Simulation summary

Formula & Symmetry & Case & Method & Result \\
\hline
lanthanum manganese nitride (LaMnN$_{2}$) & Pmmn & (001) surface & DFT (r2SCAN) & O adsorption energy (r2SCAN) 0.375 eV \\
UNi$_{4}$Cu intermetallic & F$\bar{4}$3m & (111) surface & DFT (r2SCAN) & O adsorption energy (r2SCAN) -1.29 eV; C adsorption energy (r2SCAN) 2.37 eV; difference in adsorption energies (C minus O) at the r²SCAN level 3.658 eV \\
Fe$_{8}$Co intermetallic & I4/mmm & (110) surface & DFT (r2SCAN) & O adsorption energy (r2SCAN) -1.187 eV \\
TiCoNi$_{2}$ intermetallic & Amm2 & (100) surface & DFT (r2SCAN) & O adsorption energy (r2SCAN) -1.494 eV \\